DFT results

With HSE06 + one-dimensional multiphonon theory, we obtain for Al_Hf in monoclinic hafnia (P2_1/c) (M_tot = 2 μ_B at q = +1, M_tot = 1 μ_B at q = 0) (remark: the same atoms are lower as another defect; the host also self-traps holes; from an extrapolated curve; near or past the s-wave limit, so it only shows fast capture; such values missed their lab check badly, and real capture can be far faster) a direct non-radiative multiphonon capture cross-section for holes at 300 K, defect initially in charge state 0 of 1.4e-15 cm², a direct non-radiative multiphonon capture cross-section for holes at 150 K, defect initially in charge state 0 of 9.1e-16 cm², a direct non-radiative multiphonon capture cross-section for holes at 450 K, defect initially in charge state 0 of 1.7e-15 cm², a hole trapping coefficient at 300 K via direct multiphonon emission, trap charge state 0 prior to capture of 8.9e-09 cm³/s and an Ea(σp) near 300 K, q = 0 before capture of 0.02 eV.